Calculations on monoclinic C2H9Ag2N2S3Sb (Pc, no. 7) with r²SCAN+rVV10 yield a Vzz(Sb) of -25.5 ×10²¹ V/m², an antimony electric field gradient (EFG) asymmetry parameter of 0.15, an absolute value of eQV_zz/h at the antimony nucleus of 334 MHz and a highest-frequency Sb NQR line of 99.8 MHz.
Calculations on tetragonal TbFeSi (P4/nmm, no. 129) with r²SCAN yield an elastic stiffness constant C11 of 156 GPa, an elastic stiffness constant C12 of 50.5 GPa, an elastic stiffness constant C13 of 74.3 GPa, an elastic stiffness constant C33 of 128 GPa, an elastic stiffness constant C44 of 47.4 GPa and an elastic stiffness constant C66 of 82.4 GPa.